Calculated properties

formula; space group; case; measured; method; remark; result
WMoIrPt; Pmm2; -; -; PBEsol; -; "density 18.73 g/cm3; average nearest-neighbor distance 2.723 Å; a 2.739 Å; b lattice parameter 4.436 Å; length of lattice vector c 4.867 Å; average distance from the Pt site to its 12 nearest neighbors 2.756 Å"
Ti3HfCN; Amm2, orthorhombic; -3% strain applied along the [100] axis; -; PBEsol; -; volume per atom 13.0 Å^3/atom
Al8Fe4Ca; Fmm2, orthorhombic; -; -; PBE; -; volume per atom 14.7 Å^3/atom
Pb2Si3C5; P3m1, trigonal; -; -; PBE; -; E_form 0.68 eV/atom
Ta2GeC; P3m1, trigonal; -; -; SevenNet-l3i5 (machine-learned potential); -; wavenumber of the lowest-lying optical phonon at the Brillouin zone centre (negative if imaginary) 20.19 cm^-1
Ga4TeSe2S; -; 2D sheet; -; PBE; doubtful; ionization potential 5.49 eV
zinc monosulfide; P3m1, trigonal; biaxially strained by +2.4% in the (0001) plane; unstrained ZnS (wurtzite, P63mc): density 4.087 g/cm³ (298 K, artificial, 0.15% Fe total impurity); PBE; -; "a 3.943 Å; length of lattice vector c 49.62 Å; density 3.875 g/cm3; average nearest-neighbor distance 2.363 Å; shortest S–neighbor distance in the first coordination shell 2.361 Å; distance from S to its farthest first-shell neighbor 2.395 Å"
CuGe2Zn3O6; P4mm, tetragonal; at a pressure of 6 GPa; -; rev-vdW-DF2; -; calculated bandgap 0.00 eV
Ni5PtFeMn; P4/mmm, tetragonal; biaxially strained by -2% in the (100) plane; -; optB88-vdW; -; "average DOS within approximately ±0.2 eV of the Fermi level 0.799 states/eV per atom; spin polarization P close to the Fermi level -30.75 %; largest on-site spin moment 3.120 μ_B"
ZnCdS2; Pm, monoclinic; biaxially strained by +1.5% in the (001) plane; -; PBE+D3(BJ); -; hole conductivity effective mass (directional harmonic mean) 0.365 m_0
Cd2AsCl; R3m, rhombohedral; biaxially strained by +2.4% in the (0001) plane; -; PET-OMAD-S (machine-learned potential); without LO-TO splitting; top zone-centre optical mode 211 cm^-1
Ca2KRbF6; Fm-3m, cubic; +1% strain applied along the [001] axis; -; WC; doubtful; hole conductivity effective mass (directional harmonic mean) 3.587 m_0